DFT results

According to r²SCAN, cubic Al2PdLi (space group No. 225) has a least plasma energy over polarisations of 7.27 eV, a share of sunlight that a flat surface absorbs of 34 %, a plasmonic quality −ε1/ε2 at 800 nm of 4.03, a reflectance at 800 nm of 89 %, a transmittance of daylight through a film 10 nm thick of 61 % and a contrast of the reflectance between polarisations at 800 nm of 0 points. According to r2SCAN+rVV10, fluorite-type LuH2 (space group Fm-3m) has a least plasma energy over polarisations of 5.32 eV, a share of sunlight that a flat surface absorbs of 43 %, a plasmonic quality −ε1/ε2 at 633 nm of 0.00, a reflectance at 633 nm of 1 % and a share of daylight that a film 10 nm thick passes of 88 %. According to GGA-PBE, IrGaSi (space group F-43m) (wavelength: 532, thickness: 10) has a least plasma energy over polarisations of 7.37 eV, a reflectance at 532 nm of 43 %, a plasmonic quality −ε1/ε2 at 532 nm of 0.00, a lightness L* of 71, a redness a* of 7 and a yellowness b* of -10. At the r2SCAN+rVV10 level, orthorhombic AgCa2 (space group No. 62) shows a least plasma energy over polarisations of 3.38 eV, a share of sunlight that a flat surface absorbs of 24 %, a plasmonic quality −ε1/ε2 at 300 nm of 0.00 and a ratio of the second-greatest to the greatest of the three principal plasma energies of 0.99. According to r2SCAN+rVV10, Y2Tl2C (space group P-3m1) (wavelength: 633, thickness: 10) has a least plasma energy over polarisations of 1.82 eV, a reflectance at 633 nm of 47 %, a plasmonic quality −ε1/ε2 at 633 nm of 0.00, a lightness L* of 74, a redness a* of 1 and a yellowness b* of -7. According to GGA-PBEsol, hexagonal SnPdMg (space group No. 186) (wavelength: 633, thickness: 10) has a least plasma energy over polarisations of 6.27 eV, a reflectance at 633 nm of 64 %, a plasmonic quality −ε1/ε2 at 633 nm of 0.49, a lightness L* of 83, a redness a* of 2 and a yellowness b* of 5. According to r²SCAN, tetragonal Ba2BrF2 (space group No. 129) has a least plasma energy over polarisations of 0.09 eV, a share of sunlight that a flat surface absorbs of 87 %, a plasmonic quality −ε1/ε2 at 1550 nm of 0.00, a reflectance at 1550 nm of 47 % and a contrast of the reflectance between polarisations at 1550 nm of 51 points. According to GGA-PBEsol, trigonal Sc2SF2 (space group No. 164) (wavelength: 633, thickness: 10) has a least plasma energy over polarisations of 1.20 eV, a width of the clear window above the lowest plasmon of 1.10 eV, a reflectance at 633 nm of 61 %, a plasmonic quality −ε1/ε2 at 633 nm of 0.33, a lightness L* of 83 and a redness a* of -3. According to r2SCAN+rVV10, stumpflite (PtSb) (wavelength: 633, thickness: 10) has a least plasma energy over polarisations of 6.52 eV, a reflectance at 633 nm of 70 %, a plasmonic quality −ε1/ε2 at 633 nm of 0.79, a lightness L* of 86, a redness a* of -1 and a yellowness b* of 5. According to GGA-PBEsol, trigonal TiSc2N3 (space group No. 164) (wavelength: 633, thickness: 10) has a least plasma energy over polarisations of 3.23 eV, a ratio of the second-greatest to the greatest of the three principal plasma energies of 1, a reflectance at 633 nm of 26 %, a plasmonic quality −ε1/ε2 at 633 nm of 0.00, a lightness L* of 55 and a redness a* of 6. According to r2SCAN+rVV10, trigonal Hf9Mg4Li2N14 (space group No. 164) has a least plasma energy over polarisations of 0.02 eV, a share of sunlight that a flat surface absorbs of 47 %, a plasmonic quality −ε1/ε2 at 633 nm of 2.15, a reflectance at 633 nm of 34 %, a transmittance of daylight through a film 10 nm thick of 94 % and a contrast of the reflectance between polarisations at 633 nm of 86 points. According to GGA-PBEsol, tetragonal Mo5Ba4O15 (space group No. 83) (wavelength: 555, thickness: 200) has a least plasma energy over polarisations of 4.14 eV and a ratio of the second-greatest to the greatest of the three principal plasma energies of 0.78. According to GGA-PBE, tetragonal AuK2 (space group No. 139) (wavelength: 633, thickness: 10) has a least plasma energy over polarisations of 1.66 eV, a width of the clear window above the lowest plasmon of 0.71 eV, a reflectance at 633 nm of 29 %, a plasmonic quality −ε1/ε2 at 633 nm of 0.43, a lightness L* of 46 and a redness a* of 26. According to r2SCAN+rVV10, trigonal Ga3In4Se3 (space group No. 147) (wavelength: 633, thickness: 10) has a least plasma energy over polarisations of 0.70 eV, a ratio of the second-greatest to the greatest of the three principal plasma energies of 1, a reflectance at 633 nm of 72 %, a plasmonic quality −ε1/ε2 at 633 nm of 0.54, a lightness L* of 87 and a redness a* of -6. According to GGA-PBEsol, cubic dinickel phosphide (space group No. 225) (wavelength: 633, thickness: 10) has a least plasma energy over polarisations of 6.72 eV, a ratio of the second-greatest to the greatest of the three principal plasma energies of 1, a reflectance at 633 nm of 47 %, a plasmonic quality −ε1/ε2 at 633 nm of 0.30, a lightness L* of 71 and a redness a* of 1. According to GGA-PBEsol, tetragonal Cu12Tl5K3Te16 (space group No. 123) (wavelength: 555, thickness: 200) has a least plasma energy over polarisations of 0.53 eV, a ratio of the second-greatest to the greatest of the three principal plasma energies of 1, a width of the clear window above the lowest plasmon of 0.00 eV, a reflectance at 555 nm of 32 %, a plasmonic quality −ε1/ε2 at 555 nm of 0.00 and a lightness L* of 63. According to r²SCAN, hexagonal Nb3CsS6 (space group No. 189) has a least plasma energy over polarisations of 0.11 eV, a share of sunlight that a flat surface absorbs of 74 %, a transmittance of daylight through a film 200 nm thick of 19 %, a ratio of the second-greatest to the greatest of the three principal plasma energies of 1, a reflectance at 555 nm of 26 % and a plasmonic quality −ε1/ε2 at 555 nm of 0.00. According to r2SCAN+rVV10, orthorhombic YTeSe (space group No. 71) has a least plasma energy over polarisations of 0.34 eV, a share of sunlight that a flat surface absorbs of 60 %, a plasmonic quality −ε1/ε2 at 633 nm of 0.00, a reflectance at 633 nm of 42 %, a transmittance of daylight through a film 10 nm thick of 74 % and a contrast of the reflectance between polarisations at 633 nm of 48 points. According to r2SCAN+rVV10, tetragonal Bi4Na3Sb (space group No. 123) has a least plasma energy over polarisations of 3.08 eV, a share of sunlight that a flat surface absorbs of 16 %, a plasmonic quality −ε1/ε2 at 633 nm of 1.61, a reflectance at 633 nm of 87 %, a transmittance of daylight through a film 10 nm thick of 39 % and a contrast of the reflectance between polarisations at 633 nm of 29 points. At the r²SCAN level, Na2Ta2O5 (space group P42/mmc) shows a least plasma energy over polarisations of 2.62 eV, a share of sunlight that a flat surface absorbs of 52 %, a plasmonic quality −ε1/ε2 at 633 nm of 0.00, a reflectance at 633 nm of 46 %, a transmittance of daylight through a film 10 nm thick of 94 % and a contrast of the reflectance between polarisations at 633 nm of 59 points. At the r²SCAN level, tetragonal Au2Pd4YCa (space group No. 123) (wavelength: 633, thickness: 10) shows a least plasma energy over polarisations of 4.30 eV, a reflectance at 633 nm of 57 %, a plasmonic quality −ε1/ε2 at 633 nm of 0.04, a lightness L* of 78, a redness a* of 4 and a yellowness b* of 1. At the r2SCAN+rVV10 level, ZnB2N2 (space group P-3m1) shows a least plasma energy over polarisations of 0.02 eV, a share of sunlight that a flat surface absorbs of 56 %, a plasmonic quality −ε1/ε2 at 633 nm of 0.00 and a reflectance at 633 nm of 10 %. According to r2SCAN+rVV10, cubic CaTe3 (space group No. 229) has a least plasma energy over polarisations of 7.46 eV, a share of sunlight that a flat surface absorbs of 14 %, a plasmonic quality −ε1/ε2 at 633 nm of 10.52, a reflectance at 633 nm of 95 %, a transmittance of daylight through a film 10 nm thick of 79 % and a contrast of the reflectance between polarisations at 633 nm of 0 points. At the r²SCAN level, TlCu2Te2 (space group I4/mmm) shows a least plasma energy over polarisations of 1.76 eV, a share of sunlight that a flat surface absorbs of 58 %, a plasmonic quality −ε1/ε2 at 350 nm of 0.12, a reflectance at 350 nm of 46 %, a transmittance of daylight through a film 10 nm thick of 44 % and a contrast of the reflectance between polarisations at 350 nm of 16 points.